Calculations on rhombohedral antimony [No. 166] with r²SCAN+D4 yield an energy of formation of 0.00 eV per atom. Experimentally, Sb (amorphous, IV, explosive) has a formation enthalpy of 2.54 kcal/mol (298 K, relative to crystalline Sb III).